Simulation summary

PET-OMAD-S+D3(BJ) (machine-learned potential) predicts that a sheet of calcium chloride (CaCl2) (two layers, parallel, Cl over Ca) has a binding energy per unit area between the two layers of 0.263 J/m2.
r2SCAN+D3(BJ) gives a sheet of BiSbSeTe2 (two layers, turned 180°, Te over Se) a binding energy per unit area between the two layers of 0.308 J/m2.
r2SCAN+D3(BJ) predicts that a sheet of tin(IV) sulfide (SnS2) (two layers, parallel, S over a deeper S) has a binding energy per unit area between the two layers of 0.267 J/m2.
rVV10 predicts that a sheet of BiSbSe2Te (two layers, turned 180°, Se over Se) has a binding energy per unit area between the two layers of 0.230 J/m2.
r2SCAN+D3(BJ) gives a sheet of BiSbSe3 (two layers, parallel, Se over Sb) a binding energy per unit area between the two layers of 0.291 J/m2.
PBE+D3(BJ) gives a sheet of Bi2SeTe2 (two layers, parallel, Te over Se) a binding energy per unit area between the two layers of 0.426 J/m2.
optB88-vdW gives a sheet of MoSTe (two layers, turned 180°, S over Te) a binding energy per unit area between the two layers of 0.299 J/m2.
MACE-MPA-0+D3(BJ) (machine-learned potential) predicts that a sheet of WSSe (two layers, parallel, S over Se) has a binding energy per unit area between the two layers of 0.346 J/m2.
PBE+D3(BJ) gives a sheet of bismuth trisulfide (Bi2S3) (two layers, parallel, S over S) a binding energy per unit area between the two layers of 0.199 J/m2.
PBE+D3(BJ) predicts that a sheet of SbNbC2 (two layers, parallel, Sb over Nb) has a binding energy per unit area between the two layers of 0.900 J/m2.
PBE+D3(BJ) predicts that a sheet of WSeTe (two layers, parallel, Te over Se) has a binding energy per unit area between the two layers of 0.382 J/m2.
PBE+D3(BJ) predicts that a sheet of Bi2Se3 (two layers, parallel, Se over a deeper Se) has a binding energy per unit area between the two layers of 0.395 J/m2.
SevenNet-0+D3(BJ) (machine-learned potential) predicts that a sheet of indium monosulfide (InS) (two layers, turned 180°, S over In) has a binding energy per unit area between the two layers of 0.296 J/m2.
PET-OMat-S+D3(BJ) (machine-learned potential) predicts that a sheet of tin zinc telluride SnZnTe2 (two layers, parallel, Te over a hollow) has a binding energy per unit area between the two layers of 0.372 J/m2.
PBE+D3 predicts that a sheet of BiSbTe3 (two layers, parallel, Te over Te) has a binding energy per unit area between the two layers of 0.200 J/m2.
PBE+D3(BJ) predicts that a sheet of CdBr2 (two layers, parallel, Br over Cd) has a binding energy per unit area between the two layers of 0.193 J/m2.